Pb2HgF6 (P-62m) was studied in r²SCAN+rVV10, where its mean atomic volume equals 14.2 Å³/atom.

Within r²SCAN+U, CoAu2CrO4 (P-3m1) is found to have a max. atomic moment of 2.41 μ_B, a saturation magnetization of 0.00 T and an energy advantage of parallel spin alignment over the best alternative arrangement of -10 meV per magnetic atom.

Within HSEsol, KNa₂Be₃Sb₃ (No. 189) is found to have a mean atomic volume of 24.6 Å³/atom.

triclinic Mn₄Al₁₁ was studied in PBE, where its density equals 4.06 g/cc, its ΔE vs. competing phases equals -35 meV atom⁻¹ and its cohesive energy of the solid equals 3.82 eV/atom.

Within PBEsol+DMFT at 600 K with a fixed double counting, paramagnetic, Co₂FeSe₄ (No. 12) (double counting: fixed, kelvin: 600) is found to have a paramagnetic DMFT band gap of 0.0 eV, a largest screened local moment along one axis from paramagnetic DMFT of 2.3 μ_B and a highest DMFT-calculated instantaneous local moment along the quantization axis of 2.62 μ_B.

LuCuMgS₃ (No. 63) was studied in r2SCAN, where its density equals 5.58 g/cc, its ΔE vs. competing phases equals 96 meV atom⁻¹ and its cohesive energy of the solid equals 4.63 eV/atom.

Li2CrO3 (C2/m) was studied in r2SCAN, where its E_form equals -2.26 eV/atom.

CuCoF₆ (No. 14) was studied in r²SCAN+U, where its density equals 4.16 g/cc and its ΔE vs. competing phases equals 4 meV atom⁻¹.